Calculated properties

Q: What does DFT-r2SCAN give for triclinic Hf3InN5 (space group P-1, no. 2)?
A: The energy of formation is -1.43 eV/atom.

Q: What does r2SCAN+U give for hexagonal HfMnO3 (space group P6_3cm, no. 185)?
A: The volume is 12.1 Å³/atom.